{"compound": "Ti", "space_group": "P63/mmc, no. 194", "system": "freestanding nanowire (growth direction [2-1-10], diameter 1.16 nm), 18 atoms per unit cell", "method": "DFT (r2SCAN)", "fraction of bulk bonds broken in the ideal cut (bond cutoff 3.45 Å) [%]": 22, "fraction of atoms with CN < CN_bulk in the ideal bulk-truncated structure [%]": 67}